{"compound": "Al10CaMn2", "space_group": "Fmmm", "method": "Meep, on r²SCAN", "248 nm extinction ratio as a wire-grid polarizer [dB]": 23.4, "TM transmittance of the wire-grid polarizer at 248 nm [%]": 57}
{"compound": "CaCdHg2", "space_group": "Fm-3m", "method": "Meep, on r²SCAN+rVV10", "248 nm extinction ratio as a wire-grid polarizer [dB]": 14.1, "TM transmittance of the wire-grid polarizer at 248 nm [%]": 43}
{"compound": "Fe5O16Rb17", "space_group": "Cm", "method": "Meep, on r²SCAN+U with the gap of HSE06", "248 nm extinction ratio as a wire-grid polarizer [dB]": 11.6, "TM transmittance of the wire-grid polarizer at 248 nm [%]": 64}
{"compound": "PbSe2Ta", "space_group": "P-6m2", "method": "Meep, on r²SCAN", "248 nm extinction ratio as a wire-grid polarizer [dB]": 33.6, "TM transmittance of the wire-grid polarizer at 248 nm [%]": 46}
{"compound": "HgSnSr", "space_group": "P63/mmc", "method": "Meep, on r²SCAN+rVV10", "248 nm extinction ratio as a wire-grid polarizer [dB]": 19.6, "TM transmittance of the wire-grid polarizer at 248 nm [%]": 43}
{"compound": "Ge4Pd4Pr3", "space_group": "Immm", "method": "Meep, on r²SCAN", "248 nm extinction ratio as a wire-grid polarizer [dB]": 28.3, "TM transmittance of the wire-grid polarizer at 248 nm [%]": 45}
{"compound": "orthorhombic perovskite CaCrO3", "system": "gap: own, wavelength: 248, period: 100, width: 30, height: 150", "method": "Meep, on r²SCAN with the gap of VASP's r²SCAN", "248 nm extinction ratio as a wire-grid polarizer [dB]": 22.9, "TM transmittance of the wire-grid polarizer at 248 nm [%]": 45}
{"compound": "ScIrO4", "space_group": "P2/c", "system": "gap: HSE06, wavelength: 248, period: 100, width: 30, height: 150", "method": "Meep, on r²SCAN", "248 nm extinction ratio as a wire-grid polarizer [dB]": 14.2, "TM transmittance of the wire-grid polarizer at 248 nm [%]": 61}
{"compound": "Ir2Si", "space_group": "Pnma", "system": "gap: HSE06, wavelength: 248, period: 100, width: 30, height: 150", "method": "an index that was given by hand", "remark": "with an index that was given by hand", "248 nm extinction ratio as a wire-grid polarizer [dB]": 29.8, "TM transmittance of the wire-grid polarizer at 248 nm [%]": 50, "refractive index n of the film at 248 nm": 1.97, "imaginary part of the film's refractive index at 248 nm": 2.81}
{"compound": "B2Ni5O10Zr", "space_group": "Pnma", "system": "gap: HSE06, wavelength: 248, period: 100, width: 30, height: 150", "method": "Meep, on r²SCAN+U with the gap of HSE06", "248 nm extinction ratio as a wire-grid polarizer [dB]": 1.4, "TM transmittance of the wire-grid polarizer at 248 nm [%]": 95}
{"compound": "ClCu3O8Se2Y", "space_group": "Pmmn", "method": "Meep, on r²SCAN+U with the gap of HSE06", "248 nm extinction ratio as a wire-grid polarizer [dB]": 7.0, "TM transmittance of the wire-grid polarizer at 248 nm [%]": 75}
{"compound": "alpha-germanium telluride", "space_group": "R3m", "method": "Meep, on r²SCAN+D4 with the gap of HSE06", "248 nm extinction ratio as a wire-grid polarizer [dB]": 20.2, "TM transmittance of the wire-grid polarizer at 248 nm [%]": 49}